Calculated properties

fluorinated β-Ga$_2$O$_3$ (010) surface with an F coverage of 11.6 nm⁻², ligand transfer F* + SiH4 → H* + SiH3F, which hands H to a top Ga atom (originally bonded to 3 F and 2 O), cell area 1.37 nm² / r2SCAN+rVV10 (remark: the surface is metastable, as it has a lower form) / new H–Ga bond length in the product: 1.52 angstrom